Calculated properties

orthorhombic BiInSn2Te5 [No. 36] / r2SCAN+rVV10 / field gradient Vzz (Bi): 3.09 ×10²¹ V/m² / field gradient's asymmetry (Bi): 0.55 / quadrupole coupling size (Bi): 31.5 MHz / highest NQR line (Bi): 5.13 MHz / field gradient Vzz (In): -4.54 ×10²¹ V/m² / field gradient's asymmetry (In): 0.70
C2H4AgN5O5 [Cc] / r2SCAN+rVV10 / field gradient Vzz (Ag): -11.3 ×10²¹ V/m² / field gradient's asymmetry (Ag): 0.28